DFT results

low-density non-crystalline InGaZnO4 (mass density 5.53 g/cm³), O atom (bonded to 2 In and 1 Ga; 3.96 Å from the defect) at an O vacancy (charge 0; the missing O was bonded to 2 In and 2 Zn; nearest metals In at 1.6 Å, In at 1.9 Å, Zn at 2.4 Å, Zn at 3.1 Å and Ga at 3.6 Å) by r²SCAN (remark: such values missed their lab check; a learned potential made the glass) -> NQCC C_Q for ¹⁷O 6.05 MHz, η_Q 0.47
a-In–Ga–Zn–O with cation ratio In:Ga:Zn = 1:1:4, O atom (bonded to 4 Zn; 2.74 Å from the defect) at an O vacancy holding one H (charge -1; as H on metal; the missing O was bonded to 4 Zn; nearest metals Zn at 1.1 Å, Zn at 1.6 Å, Zn at 2.2 Å, Zn at 3.2 Å and Zn at 3.3 Å) by LAK on r2SCAN geometries (remark: such values missed their lab check; a learned potential made the glass; metals trap two of the electrons, and in HSE06 such forms are almost never as stable as charge +1; includes a lasting rearrangement of the glass) -> NQCC C_Q for ¹⁷O 3.09 MHz
amorphous In-Ga-Zn oxide (In:Ga:Zn = 5:1:6), O atom (bonded to 4 In; 2.32 Å from the defect) at interstitial H (charge +1; as a hydroxyl; nearest metals Zn at 2.3 Å, Zn at 2.5 Å, In at 2.5 Å, In at 2.7 Å and In at 2.9 Å) by r²SCAN (remark: such values missed their lab check; a learned potential made the glass) -> NQCC C_Q for ¹⁷O 1.79 MHz, η_Q 0.88
amorphous In-Ga-Zn oxide (In:Ga:Zn = 3:1:2), O atom (bonded to 1 In, 1 Ga and 1 Zn; 3.33 Å from the defect) at interstitial H (charge -1; as H on metal; nearest metals Zn at 1.7 Å, In at 2.0 Å, Ga at 2.9 Å, Zn at 2.9 Å and Zn at 3.2 Å) by LAK on r2SCAN geometries (remark: such values missed their lab check; a learned potential made the glass; usually not the lowest form at this charge) -> NQCC C_Q for ¹⁷O 4.98 MHz
a-In–Ga–Zn–O with cation ratio In:Ga:Zn = 1:2:1, O atom (bonded to 1 In, 1 Ga and 1 Zn; 3.47 Å from the defect) at an O vacancy holding one H (charge +1; as H on metal; the missing O was bonded to 2 In and 1 Ga; nearest metals In at 2.0 Å, In at 2.1 Å, Ga at 3.0 Å, In at 3.3 Å and Zn at 3.3 Å) by LAK on r2SCAN geometries (remark: such values missed their lab check; a learned potential made the glass) -> NQCC C_Q for ¹⁷O 4.89 MHz
a-In–Ga–Zn–O with cation ratio In:Ga:Zn = 2:2:1, O atom (bonded to 1 In, 1 Ga and 2 Zn at 1.84 to 2.39 Å), defect-free, quenched sample 4 by r²SCAN (remark: such values missed their lab check; a learned potential made the glass) -> NQCC C_Q for ¹⁷O -3.15 MHz, η_Q 0.63
a-In–Ga–Zn–O with cation ratio In:Ga:Zn = 1:3:6, O atom (bonded to 2 Ga and 1 Zn; 3.08 Å from the defect) at an O vacancy holding two H (charge +2; as one H on metal and a hydroxyl; the missing O was bonded to 1 Ga and 3 Zn; nearest metals Ga at 1.8 Å, Zn at 2.1 Å, Zn at 2.3 Å, Zn at 2.8 Å and Zn at 3.3 Å) by HSE06 on r2SCAN geometries (remark: such values missed their lab check; a learned potential made the glass; the structure isn't a minimum in HSE06) -> NQCC C_Q for ¹⁷O 5.53 MHz
a-In–Ga–Zn–O with cation ratio In:Ga:Zn = 4:1:1, O atom (bonded to 3 In; 2.31 Å from the defect) at an O vacancy holding one H (charge +1; as H on metal; the missing O was bonded to 4 In; nearest metals In at 2.0 Å, In at 2.1 Å, In at 2.2 Å, In at 2.8 Å and In at 3.7 Å) by HSE06 on r2SCAN geometries (remark: such values missed their lab check; a learned potential made the glass) -> NQCC C_Q for ¹⁷O 4.59 MHz